DFT results

Crystal	Symmetry	Method	Result
RaBa$_{2}$Cl$_{6}$	P-3m1, No. 164	r2SCAN0	calculated smallest direct gap 7.83 eV; density ρ 3.91 g/cm3; energy relative to competing phases 2 meV atom⁻¹
NiCrF$_{6}$	Pn-3, No. 201	HSE06	calculated smallest direct gap 3.03 eV; density ρ 3.62 g/cm3